Calculated properties

LiNbO3-type ZnSnO3 (R3c)
functional: r2SCAN+rVV10
density-of-states mass of the electrons: 0.23 mₑ
density-of-states mass of the holes: 7.29 mₑ
electrons' least distance to the next band, among the states near their edge: 4.37 eV
electron mass in the lightest direction: 0.23 mₑ
electron mass in the heaviest direction: 0.23 mₑ
distance from the electrons' edge to the other spin's: 0.00 eV

CaPb₃Se₄ (Cmmm)
functional: r2SCAN
density-of-states mass of the electrons: 0.25 mₑ
density-of-states mass of the holes: 0.17 mₑ
electrons' least distance to the next band, among the states near their edge: 0.22 eV
electron mass in the lightest direction: 0.13 mₑ
electron mass in the heaviest direction: 0.57 mₑ
distance from the electrons' edge to the other spin's: 0.00 eV

Li₂CaSiO₄ (lithium calcium orthosilicate) (I4̄2m)
functional: a calculation of effective masses (r2SCAN on HSE06's structure, without spin-orbit coupling)
density-of-states mass of the electrons: 0.51 mₑ
density-of-states mass of the holes: 3.00 mₑ
mean hole mass: 3.16 mₑ
electrons' least distance to the next band, among the states near their edge: 0.64 eV
electron mass in the lightest direction: 0.51 mₑ
electron mass in the heaviest direction: 0.52 mₑ

Bi₂WO₆ (bismuth tungsten oxide) (C2/m)
functional: r2SCAN
density-of-states mass of the electrons: 2.97 mₑ
density-of-states mass of the holes: 5.53 mₑ
electrons' least distance to the next band, among the states near their edge: 0.03 eV
electron mass in the lightest direction: 1.27 mₑ
electron mass in the heaviest direction: 8.35 mₑ
distance from the electrons' edge to the other spin's: 0.00 eV

La₃CdAlS₇ (P6₃)
functional: a calculation of effective masses (r2SCAN on HSE06's structure, without spin-orbit coupling)
density-of-states mass of the electrons: 1.99 mₑ
density-of-states mass of the holes: 4.14 mₑ
mean hole mass: 2.42 mₑ
electrons' least distance to the next band, among the states near their edge: 0.19 eV
electron mass in the lightest direction: 1.02 mₑ
electron mass in the heaviest direction: 2.52 mₑ

GaAl3N4 (Pm)
functional: a calculation of effective masses (r2SCAN on HSE06's structure, without spin-orbit coupling)
density-of-states mass of the electrons: 0.29 mₑ
density-of-states mass of the holes: 2.66 mₑ
mean hole mass: 1.68 mₑ
electrons' least distance to the next band, among the states near their edge: 1.93 eV
electron mass in the lightest direction: 0.29 mₑ
electron mass in the heaviest direction: 0.31 mₑ

LiScS₂ (R3̄m)
functional: r2SCAN+rVV10
density-of-states mass of the electrons: 1.57 mₑ
density-of-states mass of the holes: 2.10 mₑ
electrons' least distance to the next band, among the states near their edge: 1.95 eV
electron mass in the lightest direction: 0.54 mₑ
electron mass in the heaviest direction: 0.77 mₑ
distance from the electrons' edge to the other spin's: 0.00 eV

CdAs₂O₆ (cadmium metaarsenate) (P3̄1m)
functional: r2SCAN+rVV10
density-of-states mass of the electrons: 0.29 mₑ
density-of-states mass of the holes: 7.30 mₑ
electrons' least distance to the next band, among the states near their edge: 2.86 eV
electron mass in the lightest direction: 0.28 mₑ
electron mass in the heaviest direction: 0.34 mₑ
distance from the electrons' edge to the other spin's: 0.00 eV

Pb4GeTe5 (R-3m)
functional: r2SCAN
density-of-states mass of the electrons: 0.31 mₑ
density-of-states mass of the holes: 0.36 mₑ
mean hole mass in r2SCAN: 0.19 mₑ
electrons' least distance to the next band, among the states near their edge: 0.24 eV
electron mass in the lightest direction: 0.20 mₑ
electron mass in the heaviest direction: 0.35 mₑ

NdCuS₂ (P2₁/c)
functional: r2SCAN
density-of-states mass of the electrons: 0.52 mₑ
density-of-states mass of the holes: 0.93 mₑ
electrons' least distance to the next band, among the states near their edge: 0.86 eV
electron mass in the lightest direction: 0.37 mₑ
electron mass in the heaviest direction: 1.21 mₑ
distance from the electrons' edge to the other spin's: 0.00 eV

Cu₂GaBSe₄ (I4̄)
functional: r2SCAN
density-of-states mass of the electrons: 0.14 mₑ
density-of-states mass of the holes: 1.22 mₑ
electrons' least distance to the next band, among the states near their edge: 0.66 eV
electron mass in the lightest direction: 0.15 mₑ
electron mass in the heaviest direction: 0.15 mₑ
distance from the electrons' edge to the other spin's: 0.00 eV

alpha-lithium aluminium oxide (R3̄m)
functional: r2SCAN+rVV10
density-of-states mass of the electrons: 0.54 mₑ
density-of-states mass of the holes: 7.58 mₑ
electrons' least distance to the next band, among the states near their edge: 1.82 eV
electron mass in the lightest direction: 0.47 mₑ
electron mass in the heaviest direction: 0.73 mₑ
distance from the electrons' edge to the other spin's: 0.00 eV

ordered Mg₀.₈Hg₀.₂S (R3m)
functional: r2SCAN
density-of-states mass of the electrons: 0.31 mₑ
density-of-states mass of the holes: 2.37 mₑ
electrons' least distance to the next band, among the states near their edge: 1.50 eV
electron mass in the lightest direction: 0.23 mₑ
electron mass in the heaviest direction: 0.73 mₑ
distance from the electrons' edge to the other spin's: 0.00 eV

ZnSiF₆ (zinc fluosilicate) (R3̄)
functional: r2SCAN+rVV10
density-of-states mass of the electrons: 0.57 mₑ
density-of-states mass of the holes: 10.82 mₑ
electron mass in the lightest direction: 0.54 mₑ
electron mass in the heaviest direction: 0.59 mₑ
distance from the electrons' edge to the other spin's: 0.00 eV
holes' least distance to the next band, among the states near their edge: 0.06 eV

ZnGeAsP (I2₁2₁2₁)
functional: r2SCAN+rVV10
density-of-states mass of the electrons: 0.52 mₑ
density-of-states mass of the holes: 0.63 mₑ
electrons' least distance to the next band, among the states near their edge: 0.06 eV
electron mass in the lightest direction: 0.27 mₑ
electron mass in the heaviest direction: 0.28 mₑ
distance from the electrons' edge to the other spin's: 0.00 eV

monoclinic Ga2S3 (Cc)
functional: r2SCAN, without spin-orbit coupling, at 300 K
density-of-states mass of the electrons: 0.30 mₑ
density-of-states mass of the holes: 3.13 mₑ

zinc blende magnesium monosulfide
functional: r2SCAN
density-of-states mass of the electrons: 0.28 mₑ
density-of-states mass of the holes: 6.20 mₑ
electrons' least distance to the next band, among the states near their edge: 4.28 eV
electron mass in the lightest direction: 0.28 mₑ
electron mass in the heaviest direction: 0.28 mₑ
distance from the electrons' edge to the other spin's: 0.00 eV

2H delafossite copper aluminum dioxide
functional: r2SCAN+rVV10
density-of-states mass of the electrons: 0.88 mₑ
density-of-states mass of the holes: 26.00 mₑ
electrons' least distance to the next band, among the states near their edge: 1.30 eV
electron mass in the lightest direction: 0.40 mₑ
electron mass in the heaviest direction: 1.37 mₑ
distance from the electrons' edge to the other spin's: 0.00 eV

zinc blende beryllium monosulfide (F4̄3m)
functional: r2SCAN+rVV10
density-of-states mass of the electrons: 0.84 mₑ
density-of-states mass of the holes: 2.27 mₑ
electrons' least distance to the next band, among the states near their edge: 1.77 eV
electron mass in the lightest direction: 0.37 mₑ
electron mass in the heaviest direction: 0.37 mₑ
distance from the electrons' edge to the other spin's: 0.00 eV

Sc4O4S3 (Amm2)
functional: r2SCAN+rVV10
density-of-states mass of the electrons: 2.06 mₑ
density-of-states mass of the holes: 0.92 mₑ
electrons' least distance to the next band, among the states near their edge: 0.50 eV
electron mass in the lightest direction: 0.14 mₑ
electron mass in the heaviest direction: 42.65 mₑ
distance from the electrons' edge to the other spin's: 0.00 eV

beta-zinc tetraborate
functional: a calculation of effective masses (r2SCAN on HSE06's structure, without spin-orbit coupling)
density-of-states mass of the electrons: 0.70 mₑ
density-of-states mass of the holes: 2.50 mₑ
mean hole mass: 1.58 mₑ
electrons' least distance to the next band, among the states near their edge: 0.37 eV
electron mass in the lightest direction: 0.50 mₑ
electron mass in the heaviest direction: 0.97 mₑ

Cu₄Mo₅O₁₇ (P1̄)
functional: r2SCAN
density-of-states mass of the electrons: 5.57 mₑ
density-of-states mass of the holes: 5.29 mₑ
electrons' least distance to the next band, among the states near their edge: 0.01 eV
electron mass in the lightest direction: 2.84 mₑ
electron mass in the heaviest direction: 17.86 mₑ
distance from the electrons' edge to the other spin's: 0.00 eV

dolomite-type BaSn(BO₃)₂
functional: r2SCAN
density-of-states mass of the electrons: 0.72 mₑ
density-of-states mass of the holes: 13.36 mₑ
electrons' least distance to the next band, among the states near their edge: 2.16 eV
electron mass in the lightest direction: 0.55 mₑ
electron mass in the heaviest direction: 1.40 mₑ
distance from the electrons' edge to the other spin's: 0.00 eV

wolframite-type ScTaO4 (P2/c)
functional: r2SCAN+rVV10
density-of-states mass of the electrons: 5.42 mₑ
density-of-states mass of the holes: 7.64 mₑ
electrons' least distance to the next band, among the states near their edge: 0.00 eV
electron mass in the lightest direction: 2.02 mₑ
electron mass in the heaviest direction: 2.76 mₑ
distance from the electrons' edge to the other spin's: 0.00 eV